crystal	symmetry	method	enthalpy of mixing ΔH_mix from the Cm end members GeSi4 and CSi4 [meV atom⁻¹]
GeCSi8	P1, No. 1	DFT (PBE)	52.49